{"formula": "VO2(R)", "case": "Pb replacing vanadium (Pb_V), 1 out of 8", "xc": "hybrid DFT (HSE06)", "remark": "doubtful: it includes the strain energy of another functional's geometry", "substitution energy [eV]": 5.36}